Calculated properties

When CoAl2SeO8 (Cmmm) is calculated with SevenNet-l3i5 (machine-learned potential), the G_VRH is 69.86 GPa, the E_VRH is 181.5 GPa, the ν_VRH is 0.299, the polycrystalline longitudinal sound velocity is 7.225 km s⁻¹, the S-wave velocity of the polycrystalline material is 3.868 km s⁻¹ and the ΘD (elastic) is 607.7 K.
We ran PET-MAD-S 1.6 (machine-learned potential) on Ta3Ge (I-4) and found that its G_VRH is 77.48 GPa, its E_VRH is 203.3 GPa, its elastic constant C11 is 270.3 GPa, its elastic constant C12 is 149.2 GPa, its elastic constant C13 is 117.4 GPa and its elastic constant C33 is 311.9 GPa.